Computed values

Within harmonic transition-state theory on rev-vdW-DF2, the reaction NH3* + Br* → NH2* + HBr* on Mo(111) (remark: this method missed its lab check on barriers) is found to have a log10 of the forward rate constant in s⁻¹ (200 °C, per site at unit coverages) of -7.2, a log10 of the forward rate constant in s⁻¹ (300 °C, per site at unit coverages) of -3.7, a log10 of the forward rate constant in s⁻¹ (400 °C, per site at unit coverages) of -1.3 and a log10 of the backward rate constant in s⁻¹ (300 °C, per site at unit coverages) of 11.3.
Within harmonic transition-state theory on RPBE//rev-vdW-DF2, *Si2H6 → *SiH3SiH2 + *H on Ru(0001) predosed with oxygen to 11.8 atoms nm⁻² (in-plane cell area 1.02 nm²) (remark: it may split as it lands; the reactant is unbound in this method, so this means little) is found to have a log10 of the forward rate constant in s⁻¹ (200 °C) of 10.6, a log10 of the forward rate constant in s⁻¹ (300 °C) of 10.9 and a log10 of the forward rate constant in s⁻¹ (400 °C) of 11.1.